DFT results

compound; space group; system; method; remark; result
InAlPBi; P3m1, no. 156; in the InAlPSb lattice; DFT-r2SCAN; -; "average nearest-neighbor distance 2.484 angstrom; mean Bi-site bond distance (CN = 4) 2.709 angstrom"
Sc3VCo4; R-3m, no. 166; in the Sc3VRu4 lattice; DFT-r2SCAN; doubtful; "average nearest-neighbor distance 2.606 angstrom; mean Co-site bond distance (CN = 14) 2.905 angstrom"
Mg2LaAs2; P-3m1, no. 164; +4.5% (0001) biaxial strain, out-of-plane dimension fixed; DFT-r2SCAN; -; "average nearest-neighbor distance 2.834 angstrom; distance from lanthanum to the closest atom in its first coordination shell 3.247 angstrom; maximum first-shell bond length around lanthanum 3.247 angstrom"
tetragonal indium monotelluride; I4/mcm, no. 140; +2.4% strain along the [001] axis, no transverse cell relaxation; DFT-r2SCAN; -; "average nearest-neighbor distance 3.048 angstrom; distance from tellurium to the closest atom in its first coordination shell 2.843 angstrom; maximum first-shell bond length around tellurium 2.843 angstrom"
Na3TaSe4; I-42m, no. 121; in the Na3TaS4 lattice; DFT-HSE06; -; "average nearest-neighbor distance 2.512 angstrom; average first-shell bond length around the Se site 2.369 angstrom"
BaCa3Se4; Cmmm; on the lattice of BaCa3S4; DFT-HSE06; -; "average nearest-neighbor distance 2.893 angstrom; mean Se-site bond distance (CN = 6) 2.950 angstrom"
2H-copper gallium oxide; P63/mmc, no. 194; +2% strain along the [0001] axis, no transverse cell relaxation; DFT-PBEsol; -; "average nearest-neighbor distance 1.910 angstrom; distance from oxygen to the closest atom in its first coordination shell 1.877 angstrom; maximum first-shell bond length around oxygen 2.006 angstrom"
Zr3Ni4Ge4; Immm; +1.5% shear strain between [100] and [010]; DFT-r2SCAN; -; "average nearest-neighbor distance 2.495 angstrom; distance from nickel to the closest atom in its first coordination shell 2.383 angstrom; maximum first-shell bond length around nickel 2.864 angstrom"